LC-ωPBE-D3(BJ)/SMD//B3LYP-D4 gives the aqueous cleavage of the Si-C bond of Si(CH3)3-CH3 (a cluster model of a low-k organosilicate) by HF2⁻ (3 further explicit waters, etchant at 1 mol/L, direct path with no adduct) (remark: this method missed its lab check; the change with temperature is unreliable; B3LYP-D4 and ωB97M-V disagree, so the saddle may be misplaced) a log10 k (Eyring, per bond, k in s⁻¹, 80 °C, 1 M etchant) of -15.9.